Calculated properties

crystal, space group, method, electron effective mass [m_e]
Cu2CdGeTe3S, Cm, r²SCAN+rVV10, 0.23